Simulation summary

MgZrRhZn (space group F-43m), neutral Zn vacancy defect, 32-atom supercell / r2SCAN / density of states within about 0.4 eV of the Fermi level: 0.653 states/eV per atom
K3NiO2(100) slab (space group P42/mnm), 9.0 Å thick film / HSE06 (remark: doubtful: it includes the strain energy of another functional's geometry) / surface energy: 0.55 J/m2
Cr3Ni3C2N2 (space group Cm) / BEEF-vdW / net moment: 0.21 μB/atom
L12 Pt3Al / PBEsol / density of states within about 0.4 eV of the Fermi level: 0.575 states/eV per atom
1T-TiTe2 (space group P-3m1), Ge substituting for Te, 1 in 18 / r²SCAN+D3(BJ) / lattice constant a: 3.768 Å / lattice constant c: 6.491 Å / mean distance from the doped site to its 3 nearest neighbours: 2.588 Å / change in volume per atom: -1.489 %
Sc6PtTe2 (space group P31m), neutral Te vacancy defect, 27-atom supercell / HSE06 / density of states within about 0.4 eV of the Fermi level: 0.789 states/eV per atom
In7P5Sb2 (space group P1), neutral interstitial H, relative to the pure elements, supercell of 28 atoms / PET-MAD-S 1.6 (machine-learned potential) / defect formation energy: 0.95 eV
Bi4Se3S5 (space group Cm) / r²SCAN+rVV10 (remark: doubtful: it includes the strain energy of another functional's geometry) / energy of mixing from BiSe2 and BiS2 in the C2/m structure: 10.82 meV/atom